Computed values

Task: estimate the transition-state theory on r2SCAN+rVV10 (no better than guessing on published processes) result for the initial uptake of (ethylcyclopentadienyl)(pyrrolyl)ruthenium after the inhibitor bis(dimethylamino)dimethylsilane (100 Pa; a layer with a one-molecule gap in each cell wherever it stays, which leaves SiOCH with none) on clean Cu(111) vs. SiOCH modelled as methylated a-SiO2 with 2.8 Si-CH3/nm² and 1.4 OH/nm² (precursor at 10 Pa) (remark: this method missed its lab check on sticking probabilities; first steps on ideal surfaces, not a film's selectivity; one patch of a glass that a learned potential made; the limits are for a further step that takes 1 s or no time; the slab may have a lower form; this approach missed its lab check on selectivity; uptake on Cu(111) may be too high).
Answer: minimum log10 ratio of the uptake rate on Cu(111) to that on SiOCH at 250 °C 8.4 and upper limit of the log10 uptake-rate ratio Cu(111)/SiOCH at 250 °C 11.4